DFT results

Calculations on a slab model of the orthorhombic Pca21 ZrO₂ (001) surface (free-standing, 8 cation layers) (polar axis [001], clean surfaces, cell relaxed in plane, unrelaxed areas, surfaces named by the polarization before relaxation) with one-shot HSE06 on r²SCAN+rVV10 orbitals and geometries (remark: not checked against measurements; the film left that phase as it relaxed, and what it became depends on the search) yield a surface excess energy per unit area relative to the parent crystal, averaged over both sides of 1.019 J m-2 and an E − E(bulk monoclinic P21/c) of 274.6 meV per cation.
With PBEsol on r²SCAN+rVV10 geometries, we obtain for a free-standing (011) film of 8 cation layers cut from polar orthorhombic (Pca21) Hf0.5Zr0.5O2 (polar axis c, Hf and Zr in alternate planes, with 2 × (OH⁻ added on the positive face and H⁺ added on the negative face) per 37 Å² cell) (remark: not checked against measurements; includes the effect of the field from its faces' net charge) a slab energy in excess of the bulk crystal and free H₂O at 0 K, divided by the total area of both surfaces of 0.961 J m-2 and a total energy referenced to the bulk monoclinic (P21/c) crystal and isolated H₂O molecules at T = 0 K of 336.1 meV per cation.
With HSE06 on r²SCAN+rVV10 geometries, we obtain for a free-standing (011) film of 8 cation layers cut from polar orthorhombic (Pca21) HfO2 (polar axis c, with 2 × (F⁻ added on the positive face and O replaced by F on the negative face) per 37 Å² cell) (remark: not checked against measurements; includes the effect of the field from its faces' net charge; it may have no barrier to the lower form; only metastable) a surface excess energy per unit area, averaged over the top and bottom surfaces and referenced to the crystal and free HF and H₂O at 0 K of 0.757 J m-2 and a formation energy relative to bulk monoclinic P21/c and gas-phase HF and H₂O at 0 K of 291.7 meV per cation.